Simulation summary

Task: estimate the PBEsol result for MgIn2SeSTe2 in P1, No. 1 (remark: doubtful).
Answer: one-third of the trace of the high-frequency dielectric tensor 7.904 and mean long-wavelength refractive index 2.811